Crystal, Symmetry, Case, Method, Remark, Result
ordered Hf0.5Zr0.5O2, Pc, "C_{O}-Al_{Hf} associate, modeled as an ordered alloy", r²SCAN, -, "E_rel (lowest found at r = 4.09 Å, q = -3, zero at the nearest pair) -0.11 eV; E_rel (lowest found at r = 4.17 Å, q = -3, zero at the nearest pair) 0.07 eV; E_rel (lowest found at r = 4.2 Å, q = -3, zero at the nearest pair) -0.12 eV; E_rel (lowest found at r = 4.24 Å, q = -3, zero at the nearest pair) -0.13 eV; E_rel (lowest found at r = 4.43 Å, q = -3, zero at the nearest pair) -0.06 eV; E_rel (lowest found at r = 4.48 Å, q = -3, zero at the nearest pair) -0.04 eV"
monoclinic ZrO2, P2_1/c, Cl_{O}-Ca_{Zr} associate, r²SCAN, the host may rearrange around Ca_Zr–Cl_O(+3); Ca_Zr–Cl_O(+3) may not be converged; the host may rearrange around Ca_Zr–Cl_O(+2); a lower state of Ca_Zr–Cl_O(+2) may be missing, (+3/+2) triple donor level above the valence band -0.32 eV
Sn2Ba3P4, P2_1/c, "V_{Sn}, lattice site 4e (0.35, 0.62, 0.41), growth environment where the defect forms most readily", r2SCAN+rVV10 with HSE06 band edges, further charges may be stable, formation energy for EF in the middle of the band gap 1.56 eV
ordered Ta0.5Nb2.5C2, C2/m, "(20-1) face, terminated by a half-occupied layer of Nb, with 2 C beneath", r²SCAN, -, workfunction 3.55 eV
ZrSiO4, I41/amd, F on O's site, r2SCAN with HSE06 band edges, -, ZPL energy for hole capture by the 0 charge state 5.27 eV; reorganization energy for hole capture by the q = 0 defect 0.82 eV; mean energy of the phonons coupled to hole capture by a centre of charge 0 92 meV; lower-bound estimate of the Huang–Rhys parameter S for hole trapping in charge state 0 8.9; classical activation energy for non-radiative capture of a hole by the defect with charge 0 6.08 eV; emission peak energy for radiative hole capture in charge state 0 4.46 eV
cubic diamond (C), -, Mg_{C}-Al_{C} associate, r²SCAN, -, "complex binding energy ((Al_{C}–Mg_{C})⁺¹ from Al_{C}⁰ + Mg_{C}⁺¹, energy cost of separating the pair) 3.61 eV; complex binding energy ((Al_{C}–Mg_{C})⁰ from Al_{C}⁻¹ + Mg_{C}⁺¹, energy cost of separating the pair) 3.85 eV; complex binding energy ((Al_{C}–Mg_{C})⁻¹ from Al_{C}⁻¹ + Mg_{C}⁰, energy cost of separating the pair) 3.58 eV"
AlMnCu2 Heusler alloy, Fm-3m, "(110) face, AlMnCu2-terminated, with AlMnCu2 beneath", r²SCAN, -, "shift of the outer Cu atoms toward the vacuum, relative to the slab midplane -0.06 angstrom; shift of the outer Mn atoms toward the vacuum, relative to the slab midplane 0.11 angstrom; shift of the outer Al atoms toward the vacuum, relative to the slab midplane -0.01 angstrom"
BaAu2SnS4, C2221, K on Ba's site, r2SCAN+rVV10 with HSE06 band edges, -, (0/-1) acceptor level above the valence band 0.05 eV; (0/-1) acceptor level below the conduction band 1.43 eV